Simulation summary

Within HSE06 ΔSCF on r²SCAN+rVV10 geometries, an N atom (in C12H31MoN4; bonded to C and Mo; one of 2 alike) of reacted Mo(NtBu)2(NMe2)2 (turned into C12H31MoN4 (with H from the slab, on O)) on dimerized Si(100) (2×1) fully covered by OH/H pairs, one per dimer, with the OH groups in line along one side of the row (0.42 nm⁻² coverage) (remark: its lab check passed, but had no case like this; the surface is metastable, as it has a lower form; other products may be lower; less sure, as electrons probably drifted into a level that the hole pulls down) is found to have a binding energy Eb of the nitrogen 1s level with respect to the vacuum level of the surface without adsorbates (calibrated to one measured line) of 401.81 eV.
the reaction Rh(hfac)(CO)2* → Rh(CF3C(O)CC(CF3)O)(CO)2* + H* on Rh(111) precovered with 11.4 Al per nm² (1.57 nm² cell, hfac: hexafluoroacetylacetonate) was studied in RPBE//rev-vdW-DF2 (remark: the surface itself rearranges; it may split as it lands; the layer has a lower arrangement that the search missed; the layer rearranges into a higher form than its reference, and a lower one may exist; the search may have missed a lower arrangement of the layer), where its reaction barrier measured from the adsorbed reactant equals 2.45 eV.
Substitutional zirconium (Zr_C) in cubic carbon [Fd-3m] (charge -1, spin 1/2, about D2d symmetry, nucleus: C with 4 C at 1.48 to 1.57 Å, 2.61 Å from the atom with the most spin, mean of 8 alike) was studied in DFT-HSE06, where its A_iso(¹³C) equals 52.3 MHz, its dipolar part of the ¹³C hyperfine interaction, (A∥ − A_iso)/2 equals 1.04 MHz, its atomic spin population (Voronoi partitioning) equals 0.016 electrons, its site-projected net spin of s character (PAW sphere) equals 0.007 electrons and its p-projected spin magnetization within the atom's PAW sphere equals 0.005 electrons.
Within ωB97X-D3(BJ), gas-phase abstraction from Ta(CH3)3Cl2 by atomic hydrogen to form Ta(CH2)(CH3)2Cl2 and H2 is found to have a q_Ta (Hirshfeld, product 1) of 0.65 e, a d(H–H) of the new bond in the second product of 0.76 angstrom and a Mayer BO (new H-H bond, product 2) of 1.00.